Simulation summary

the gas-phase reaction Zn(OtBu)2 → Zn(OH)(OtBu) + Me2C=CH2 by PBE0-D3(BJ) → absolute value of the TS imaginary frequency 1802 1/cm, breaking C-H bond length in the transition state 1.349 Å, breaking O-C bond length in the transition state 1.951 Å, internuclear distance of the partially formed O-H bond in the activated complex 1.273 Å